When Ir1 Mg2 Si1 (P63/mmc, No. 194) is calculated with r2SCAN meta-GGA, the mean interband ε″ (800–2500 nm) is 8.1. When Cl6 K1 Mo1 (C2/c, No. 15) is calculated with r2SCAN+U+rVV10, the mean local plus induced spin moment per Mo atom is 1 μB. We ran r2SCAN meta-GGA on Ga2 La1 Mg2 (I4/mmm, No. 139) and found that its volume per atom is 23 Å^3/atom. We ran r2SCAN meta-GGA on Ge1 In2 N4 Zn1 (I-42m, No. 121) and found that its m*_DOS (electrons) is 0.097 mₑ, its effective density of states for electrons at room temperature is 7.5e+17 per cm³, its energy offset of the second conduction band from the first is 2.92 eV, its valence-band hole effective mass is 1.0 mₑ, its effective hole mass for density of states calculations is 2.1 mₑ and its effective DOS Nv (T = 300 K) is 7.4e+19 per cm³. We ran r2SCAN+rVV10 on Cu1 Sb1 Se2 (R3m, No. 160) and found that its average Bader charge of Cu is 0.30 e, its average Bader charge of Sb is 0.82 e and its average Bader charge of Se is -0.56 e. When Am2 O2 Po1 (I4/mmm, No. 139) is calculated with HSE06 hybrid DFT, the calculated band gap is 0.2 eV. We ran r2SCAN meta-GGA on Ag1 Mg4 Pd1 Rh2 (R-3m, No. 166) and found that its elastic stiffness constant C11 is 189 GPa, its elastic stiffness constant C12 is 73.3 GPa, its elastic stiffness constant C13 is 60.8 GPa, its elastic stiffness constant C33 is 201 GPa, its elastic stiffness constant C44 is 44.4 GPa and its elastic stiffness constant C14 is -16.9 GPa. We ran r2SCAN+U shifted to the HSE06 gap on Ag1 Cl6 Mn2 Na1 (R3, No. 146) and found that its ordinary index no at 589 nm (E ⊥ c) is 1.84 and its index of refraction for c-polarized light (589 nm) is 1.83. We ran r2SCAN meta-GGA on B2 Ga1 Ti2 (Cmmm, No. 65) and found that its CIELAB lightness is 74, its color coordinate a* is 2, its CIELAB b* is 1 and its CIE 1976 a,b chroma is 2. When Ir1 Ni1 Sr2 Zn6 (R-3m, No. 166) is calculated with r2SCAN meta-GGA, the CIELAB lightness is 71, the color coordinate a* is 0.00, the CIELAB b* is 0.00 and the CIE 1976 a,b chroma is 0.00. When B10 Rh14 Sr5 (Fmmm, No. 69) is calculated with r2SCAN meta-GGA, the NN Rh–B separation is 2.14 Å, the NN Sr–B separation is 3.00 Å and the dNN(Sr–Sr) is 3.01 Å. We ran r2SCAN+U on Fe2 Ni1 O9 Sr3 (P-3m1, No. 164) and found that its Ni atomic magnetic moment μ(Ni) is 1.30 μB and its Fe atomic magnetic moment μ(Fe) is 3.21 μB.